compound	symmetry	theory	result
CrAu2	C2/m	r2SCAN	net spin moment 0.00 μ_B/atom
Ce2CuGe6	Amm2	r2SCAN	shortest Cu–Ge bond length 2.37 angstrom; distance between nearest germanium atoms 2.45 angstrom; shortest Ce–Ge bond length 3.07 angstrom